Simulation summary

[r2SCAN+rVV10] TiN/o-HfO2/TiN stack in short circuit ((001)-oriented Pca2_1 film, Ti-terminated (111) electrodes), 8 cation planes thick, rock-salt TiN strained to fit the film, abrupt single-domain model, polarization counted from cubic fluorite, with 1/2 O removed for each outermost cation at its top interface, polarized toward the top interface, at the interface that the polarization points away from (remark: not checked against measurements): distance between the film's outermost cation plane and the first electrode plane = 2.75 angstrom, corrugation of the electrode plane nearest the film = 0.18 angstrom, net Bader charge on the half of the electrode adjacent to the interface = 6.22 e/nm², avg. Bader charge, outermost film O = -1.40 e, furthest extent of the film's oxygen beyond its last cation layer towards the electrode = 1.64 angstrom
[r2SCAN] dimerized Si(100) (2×1) precovered with one H per dimer atom and loaded with an additional 1.7 HCl per nm², recoil ejection of H from the surface, H bonded to 1 surface Si atom and 0.56 Å lower than the highest atom, initial velocity along the outward normal, 1.18 nm² supercell, T = 0 K (remark: this method missed its lab check on differences between elements' cohesive energies): unrelaxed removal energy of neutral H (all atoms fixed) = 3.50 eV
[RPBE on rescaled r2SCAN geometries] an extra B atom in amorphous Ti35Si22N43, in one cell, at the highest saddle of the easiest endless path, with nearby atoms N 1.44, Ti 2.14, Ti 2.23, Ti 2.30 Å away, without zero-point energy (remark: not checked against measurements; an unconverged hop may be higher; for H in metallic glasses such barriers are mostly above the measured ones; a learned potential made the glass): activation energy of permeation per atom, relative to α-rhombohedral B = 1.42 eV, energy barrier to diffusion E_diff = 1.81 eV
[r2SCAN] missing O atom with H added, near the boundary of amorphous HfO2 on amorphous Al2O3, 0.1 angstroms inside the Al2O3 (amorphous) from interface 1 (remark: one site in one model; the defect moves or rebonds away from this site; a lower structure may be missing; the passivant doesn't stay bonded at the defect; its depth differs with its charge; not checked against measurements): binding energy of H relative to interstitial H at 5.8 Å into the amorphous HfO2, positive for bound, E_F at the a-HfO2 VBM = -0.46 eV, E_bind (> 0 if bound) relative to interstitial H 5.8 Å into amorphous HfO2, E_F at mid-gap (a-HfO2) = -0.46 eV
[binary-encounter-Bethe (BEB) theory on G0W0 levels//ωB97X-D3(BJ)] gaseous NH2I, name: iodoamine (remark: this method missed its lab check): maximum total electron-impact ionization cross section = 8.19 Å²
[binary-encounter-Bethe (BEB) theory on G0W0 levels//ωB97X-D3(BJ)] gaseous Fe(CO)5, name: pentacarbonyliron (remark: not checked against measurements): 10 eV total electron ionisation (EI) cross-section = 0.289 Å², 12 eV total electron ionisation (EI) cross-section = 0.795 Å², 15 eV total electron ionisation (EI) cross-section = 1.50 Å², 20 eV total electron ionisation (EI) cross-section = 4.30 Å², 30 eV total electron ionisation (EI) cross-section = 9.95 Å², 50 eV total electron ionisation (EI) cross-section = 15.6 Å²
[LAK on r2SCAN geometries] InGaZnO4 (R3m) with [Zr_In] = 4.9×10²⁰ cm⁻³ (4% of all In sites), Ga and Zn ordered into separate layers, periodic impurities in the neutral charge state, lattice vectors from r2SCAN before doping, SOC off (remark: not checked against measurements): mean E − E_VBM of the Zr d level in the CB = 4.55 eV, E_min − E_VBM for the Zr d level in the conduction band = 4.25 eV, Zr d-level top in the CB (relative to VBM) = 5.02 eV, Zr d-level occupancy (level in the CB) = 0.0 %, Zr character of the Zr d level in the conduction band = 55 %
[harmonic transition-state theory on rev-vdW-DF2] decomposition of *SiBr2N(CH3)2 to *N(CH3)2 and *SiBr2 over ScSi(010) terminated by both Sc and Si (lattice constants c < a < b) (remark: this method missed its lab check on barriers; only an estimate, as no saddle converged; further bonds break past the saddle): log10(k_1/s⁻¹), forward step, T = 200 °C = 6.9, log10(k_1/s⁻¹), forward step, T = 300 °C = 8.0, log10(k_1/s⁻¹), forward step, T = 400 °C = 8.8, log10 of the reverse rate constant in s⁻¹ at 300 °C, per site at unit coverages = 1.4
[RPBE on rescaled r2SCAN geometries] Rh (space group Fm-3m), isolated 3.08 nm thick (111) slab, slab of 14 atomic layers, ordered H adlayer (8 atoms/nm²) on the top surface, 300 K, transport along [1-21] (remark: not checked against measurements; functionals differ widely on its moments): conductance per unit width in the ballistic limit = 66.8 G₀/nm, ballistic conductance per unit cross-sectional area = 1.66 ×10¹⁵ S/m², Sharvin conductance per unit area relative to the bulk value = 0.736, fraction of bulk conductivity at the same constant scattering time = 0.571, ballistic conductance relative to the clean film along the same crystal direction = 0.950
[ωB97X-D3(BJ)] gas-phase proton-transfer reaction YCl3 + N2H4 → Y(NH2NH)Cl2 + HCl: d(Y–N) of the new bond in the first product = 2.12 angstrom, Mayer bond order of the new Y-N bond in the first product = 1.16, Hirshfeld atomic charge of yttrium in product 1 = 0.80 e, r(H–Cl) for the bond formed in the second product = 1.28 angstrom, BO_Mayer(H–Cl) of the new bond in product 2 = 0.99
[ωB97X-D3(BJ)] gas-phase proton-transfer reaction In(CH3)2(OH) + H2O → In(CH3)(OH)2 + CH4: change in entropy from reactants to products at 298 K and 1 bar = -19.3 J/(mol K), change in zero-point energy on reaction = 3.8 kJ mol⁻¹
[rev-vdW-DF2//r2SCAN+rVV10] 4H-SiC(11-20) dosed from the pristine state to 7.5 adsorbed HCl per nm², reaction HCl(g) → HCl(surface, split or whole), surface area of 1.07 nm² per cell (remark: r2SCAN+rVV10 missed its lab check on metals): average reaction energy from zero to this coverage = -3.26 eV, incremental reaction energy, averaged from 3.7 per nm² up to this coverage = -3.14 eV